Simulation summary

monoclinic S2Sb5Se5 (space group #12), (100) surface, thickness t = 6.6 Å / DFT-PBEsol / average nearest-neighbor distance 2.683 Å / z_max − z_min of the slab's atomic positions 6.332 Å / minimum atomic pair distance r_min 2.587 Å
MgYPd, (001) film, about 13 Å thick (on the ordered crystal's own axes), with Lu for the outermost Y / DFT-PBEsol / average nearest-neighbor distance 2.752 Å / thickness d from the bottommost to the topmost atom 11.06 Å / nearest-neighbour separation between a substitutional atom and the host film 2.744 Å
orthorhombic Al4Ga2La (space group #65), (100) surface, thickness t = 10.6 Å / DFT-r2SCAN / average nearest-neighbor distance 2.682 Å / z_max − z_min of the slab's atomic positions 8.832 Å / minimum atomic pair distance r_min 2.448 Å
tetragonal Ir4Rh (space group #87), (110) surface, thickness t = 12.8 Å / DFT-r2SCAN / average nearest-neighbor distance 2.639 Å / z_max − z_min of the slab's atomic positions 11.64 Å / minimum atomic pair distance r_min 2.572 Å
monoclinic Si4Ti3Zr2 (space group #14), (010) surface, thickness t = 10.2 Å / DFT-r2SCAN / average nearest-neighbor distance 2.546 Å / z_max − z_min of the slab's atomic positions 9.069 Å / minimum atomic pair distance r_min 2.402 Å
cubic Cs2F6FeRb (space group #225), (110) surface, thickness t = 6.5 Å / DFT-HSE06 / average nearest-neighbor distance 2.215 Å / z_max − z_min of the slab's atomic positions 5.155 Å / minimum atomic pair distance r_min 1.894 Å
monoclinic CTiZr (space group #12), (001) surface, thickness t = 10.8 Å / DFT-r2SCAN / average nearest-neighbor distance 2.172 Å / z_max − z_min of the slab's atomic positions 9.179 Å / minimum atomic pair distance r_min 2.129 Å
tetragonal FeGaMn (space group #107), (110) surface, thickness t = 7.3 Å / DFT-PBEsol (remark: doubtful) / average nearest-neighbor distance 2.375 Å / z_max − z_min of the slab's atomic positions 6.061 Å / minimum atomic pair distance r_min 2.315 Å